First-principles data

DFT-PBEsol run on AlGaMg6 (P4/mmm, #123) finished: electronic DOS in a window of about ±0.2 eV centered on the Fermi energy = 0.394 states/eV per atom
AM05 run on In2Pd4LuMg (R-3m, #166) finished: electronic DOS in a window of about ±0.2 eV centered on the Fermi energy = 0.367 states/eV per atom